DFT results

r2SCAN with HSE06 band edges predicts that La on Ca's site in BaCa(CO3)2 (P321) (in the growth that favours it most) has a defect formation energy E^f for a mid-gap Fermi level of 0.30 eV. r2SCAN+rVV10 predicts that Sc₂GeI₂ (No. 166) has a Fermi-level DOS including spin-orbit effects of 0.03 per eV per atom. r²SCAN gives AuY₆S₅(001) surface (No. 12) (outermost layer half a plane of Y, subsurface 3 S and, on the other side, outermost layer half a plane of Y, subsurface AuS₂) a γ_avg of 1.35 J/m2 and a mean tensile surface stress τ (in-plane average) of 0.2 N/m. HSE gives As₂SeS₂(101) surface (No. 14) (outermost layer AsSeS, subsurface As₂S₂, from the bulk band edges) an EA of 4.42 eV. r²SCAN predicts that the (010) surface of CsBeAsO4 (Pna21) (ending in O over Cs, O and Be) has a specific surface energy of 0.43 J/m2. HSE predicts that nitrogen replacing oxygen next to silicon replacing lanthanum (NO–SiLa) in A-La₂O₃ (remark: N_O–Si_La(+5) may not be converged) has a total spin moment for q = +5 of 1 μB. r2SCAN with HSE06 band edges gives a phosphorus vacancy (VP) in SnBeAsP (No. 24) (at the allowed chemical potentials that minimize its formation energy) a defect formation energy E^f for a mid-gap Fermi level of 1.55 eV. r2SCAN with HSE06 band edges gives C on In's site in MgZrIrIn (F-43m) (in the growth that favours it most) a formation energy in the +1 charge state with the Fermi level at the valence band maximum of 4.12 eV, a formation energy in the 0 charge state with the Fermi level at the valence band maximum of 3.81 eV and a formation energy in the -1 charge state with the Fermi level at the valence band maximum of 3.85 eV. r2SCAN with HSE06 band edges predicts that magnesium replacing gallium (MgGa) in 2H-GaAs (at the allowed chemical potentials that minimize its formation energy) has a formation energy in the 0 charge state with the Fermi level at the valence band maximum of 0.87 eV and a formation energy in the -1 charge state with the Fermi level at the valence band maximum of 0.91 eV. r2SCAN+rVV10 predicts that RhCa₂B (No. 12) has an average volume per atom of 23.3 Å^3/atom. HSE predicts that chlorine replacing oxygen (ClO) in ordered Hf₀.₇₅Ti₀.₂₅O₂ (No. 2) (2i position, fractional coordinates 0.43, 0.66, 0.92) (remark: further charges may be stable) has a zero-phonon line energy E_ZPL for capture of a hole by the defect with charge 0 of 3.52 eV, a Franck–Condon relaxation energy on hole trapping by the 0 charge state of 0.98 eV, a mean phonon energy E_ph for capture of a hole by the 0 charge state of 75 meV, a lower-bound Huang-Rhys factor for capture of a hole by the defect with charge 0 of 13.0, a classical nonradiative hole-trapping barrier (defect charge 0 before capture) of 1.64 eV and an emission peak energy for radiative hole capture in charge state 0 of 2.54 eV. PBE0 gives a gallium vacancy (VGa) in β-Ga₂O₃ (remark: v_Ga(+1) can rearrange into a lower defect; the host may rearrange around v_Ga(+1); v_Ga can rearrange into a lower defect) a metastable (+/0) thermodynamic transition level above the valence band edge of 2.08 eV.